Crystal	Space group	Method	Incompressibility [GPa]
trigonal Zr10SiAsSb6	P-31m	MACE-MPA-0 (machine-learned potential)	127
monoclinic ordered Zn0.75Cd0.25S0.75Se0.25	Cm	Stillinger-Weber (force field)	79
Cs2LiGaHF5	Cm	PET-MAD-S 1.6 (machine-learned potential)	26
KCo2SbAs	I4mm	SevenNet-0 (machine-learned potential)	40
monoclinic ordered Mg0.5Cd0.5Cl2	C2/m	MACE-MPA-0+D3(BJ) (machine-learned potential)	25
rhombohedral Cs4PBr	R-3m	PET-OMat-S (machine-learned potential)	7
In4AlP5	R3m	PBE+D3(BJ)	69
tetragonal ordered CaSe0.5S0.5	P4/mmm	DFT (r2SCAN)	55
tetragonal ordered Hf0.5Zr0.5GeO4	I-4	MACE-MPA-0+D3(BJ) (machine-learned potential)	220
tetragonal InSc3YN5	I4mm	PET-OMat-S+D3(BJ) (machine-learned potential)	184
tetragonal NiCo2Fe3	P4/mmm	MACE-MPA-0 (machine-learned potential)	191
tetragonal Pb4NiRh	I422	PET-OMat-S (machine-learned potential)	69